[r2SCAN+rVV10] Ge(111), with one H on each top Ge atom, band of the Ge-H stretch of GeH bonded to three Ge (5 modes per cell) at the reacting site before the step Ge-H* + SiMe3(NMe2) → Ge-SiMe3* + HNMe2, 1.2 nm² cell: lowest harmonic normal-mode frequency within the band = 2040 cm^-1, ω_harm (highest mode of the band) = 2051 cm^-1
[r2SCAN+rVV10] α-cristobalite SiO2(101) with 4.9 single silanols per nm², band of the O-H stretch of weakly hydrogen-bonded OH bonded to Si (the 2nd highest in wavenumber of 3 such; 2 modes per cell) at the reacting site after the step O-H* + HfCp2Cl2 → O-Hf(C5H5)2Cl* + HCl, 1.6 nm² cell (remark: such values missed their lab check in r2SCAN+rVV10; the product may have lower forms): lowest harmonic normal-mode frequency within the band = 3722 cm^-1, ω_harm (highest mode of the band) = 3740 cm^-1